Simulation summary

We ran r²SCAN on niobium pentoxide (Nb2O5) (Cmmm, no. 65) (uniaxially strained by +1.2% along [100]) (remark: doubtful: it includes the strain energy of another functional's geometry) and found that its ΔE vs. the undeformed cell is 2.805 meV/atom.

When Al1 In1 N1 Sb1 (Cm, no. 8) (+2% equibiaxial strain in (010), other strain components zero) is calculated with GGA-PBEsol (remark: doubtful), the ΔE vs. the undeformed cell is 5.053 meV/atom.